## C14 MgCo2
r2SCAN results
mass density: 5.98 g cm⁻³
cohesive energy: 3.68 eV per atom
N(E_F): 0.78 per eV per atom

## Co5Rh6Ge in P-3m1
r2SCAN results
mean atomic volume: 12.8 Å3/atom

## Ti5O4(130) surface in I4/m
RPBE results
remark: on (130), with the saddle 1.62 eV below the gas
RPBE activation energy for N2 dissociation from the gas phase: 0.00 eV

## Cd3Zn7Al4Se15 in P1, neutral Cd monovacancy (VCd), Cd-rich regime
r2SCANh results
energy of formation: 0.23 eV